* MnFe5CoNi5 (space group P4mm): GGA-PBEsol K_0 220 GPa